DFT results

## Sr2CuS2O (No. 71)
MACE-MPA-0 (machine-learned potential) results
remark: doubtful: the cell and its end members may not have kept one structure
ΔH_mix relative to Sr2CuO3 (Immm) and Sr2CuS3 (Immm): 55.03 meV per atom

## Sr2CuSO2 (No. 71)
DFT (PBEsol) results
remark: doubtful: the cell and its end members may not have kept one structure
ΔH_mix relative to Sr2CuO3 (Immm) and Sr2CuS3 (Immm): 219.8 meV per atom